Calculated properties

[r2SCAN+D3(BJ)] C₁₄H₁₀Sb₄ in P1̄, no. 2 (remark: doubtful: the k-mesh, or the interpolation on it, may be too coarse): average volume per atom = 12.7 Å³ per atom
[WC] Al₃Mn₂Cu in P4/mmm, no. 123: magnetic moment = 0.70 Bohr magnetons per atom
[HSE06] Zn₂Si₂P₃Sb in C2, no. 5, with the lattice vectors of Zn₂Si₂P₃As: nearest-neighbor distance averaged over all atoms = 2.283 Å, mean distance d_avg of the 4 nearest atoms from the Sb site = 2.511 Å
[r2SCAN] MnPbLi₂Cl₆ in P1̄, no. 2, parallel magnetic moments: average volume per atom = 24.1 Å³ per atom
[PBEsol] marcasite-type rhodium dinitride, uniaxially strained by +1.6% along [010], zero transverse strain: DOS within ~0.2 eV of EF = 0.477 states/eV per atom, strain energy Es = 4.233 meV atom⁻¹, uniaxial stress (+ tensile, − compressive) = 10.01 GPa
[optB88-vdW] Au₅Cr in C2/m, no. 12: theoretical electronic band gap = 0.00 eV
[TM] Au3BiTe4 in I4/mmm (remark: doubtful): DOS within ~0.2 eV of EF = 0.563 states/eV per atom
[PBEsol] BaSr₄S₅ in I4/mmm, no. 139: static dielectric constant ε0 = 12.5
[TM] TiSHCl in R3m, no. 160, biaxially strained by -1.6% in the (0001) plane: orientationally averaged effective hole mass (harmonic average) = 0.987 mₑ
[PBEsol] ZrHfZn₂N₄ in P2/m, no. 10 (remark: doubtful): electron effective mass m* = 0.57 mₑ
[r2SCAN+rVV10] IrTi₂ in I4/mcm, no. 140 (remark: doubtful: it includes the strain energy of another functional's geometry): ΔHf = -0.63 eV per atom
[PBEsol+DMFT] CoRb₃H₆ in Fm3̄m, no. 225, biaxially strained by +1.2% in the (111) plane: largest long-lived d-shell local moment in the paramagnetic state = 0.000 Bohr magnetons, maximum equal-time d-shell moment = 1.187 Bohr magnetons
[PBEsol] Al₃Co₄Cr in P4/mmm, no. 123: average volume per atom = 11.2 Å³ per atom
[HSE06] Y₂CsF₇ in Cmmm, no. 65: theoretical direct gap Eg,dir = 8.909 eV
[HSE06] GaZnTi in P6₃/mmc, no. 194: DOS within ~0.2 eV of EF = 0.221 states/eV per atom, G_Hill = 85.31 GPa, Young's modulus (Voigt–Reuss–Hill average) = 207.3 GPa, elastic modulus C11 = 238.4 GPa, elastic modulus C12 = 81.73 GPa, elastic modulus C13 = 57.40 GPa
[r2SCAN] Sn₈AuNi in C222, no. 21, biaxially strained by -3% in the (001) plane: DOS within ~0.2 eV of EF = 0.371 states/eV per atom, average of the two in-plane principal stresses (tension taken as positive) = -4.917 GPa